Computed values

| Formula | System | Method | Remark | Result |
|---|---|---|---|---|
| gas-phase reaction Rh(iPr-amd)(CO)2 + NH3 → Rh(NH2)(CO)2 + HiPr-amd | iPr-amd: N,N'-diisopropylacetamidinato | ωB97M-V//PBE0-D3(BJ) | not checked against measurements | reaction enthalpy at 298 K 143.8 kJ/mol; Gibbs energy of reaction at 298 K and 1 bar 129 kJ/mol; Gibbs energy of reaction at 500 K and 1 bar 116 kJ/mol; Gibbs energy of reaction at 700 K and 1 bar 103 kJ/mol |
| gas-phase reaction CH3C(CH2)NCCH2 → CH2CCH2 + CH2CNH | - | CCSD(T)//PBE0-D3(BJ) | not checked against measurements | reaction enthalpy at 298 K 136.9 kJ/mol |
| gas-phase reaction Ag(NEtMe) → Ag(NHMe) + C2H4 | - | ωB97M-V//PBE0-D3(BJ) | not checked against measurements | reaction enthalpy at 298 K 83.0 kJ/mol; Gibbs energy of reaction at 298 K and 1 bar 35 kJ/mol; Gibbs energy of reaction at 500 K and 1 bar 1 kJ/mol; Gibbs energy of reaction at 700 K and 1 bar -31 kJ/mol |
| gas-phase reaction Ru(EtCp)2 + SiH(NH2)3 → RuH(EtCp) + Si(NH2)3(cyclo[C(CH2CH3)CHCHCHCH]) | second reactant: a molecular model of a hydride on nitride; surface modeled: silicon nitride | PBE0-D3(BJ)//ωB97X-D3(BJ) | not checked against measurements | reaction enthalpy at 298 K 355.9 kJ/mol |